Computed values

At the GFN1-xTB (tight binding) level, ordered Nb0.5Ta0.5MoS4 [P-6m2, No. 187] (at 2 GPa) shows an electronic DOS in a window of about ±0.4 eV centered on the Fermi energy of 0.441 states/eV per atom. At the DFT (PBE) level, ordered Ta0.5Nb0.5N [Amm2, No. 38] (-1% uniaxial strain along [100]) shows an electronic DOS in a window of about ±0.4 eV centered on the Fermi energy of 0.191 states/eV per atom, a strain energy per atom of 2.043 meV atom⁻¹ and a uniaxial stress (tension positive) of -5.635 GPa. According to DFT (PBE), Pt3Ti2Se10 [P-3m1, No. 164] (remark: doubtful) has an electronic DOS in a window of about ±0.4 eV centered on the Fermi energy of 0.297 states/eV per atom. At the DFT (PBE) level, Ti8C5 [R-3m, No. 166] (+3% biaxial strain in the (0001) plane) shows an electronic DOS in a window of about ±0.4 eV centered on the Fermi energy of 0.528 states/eV per atom.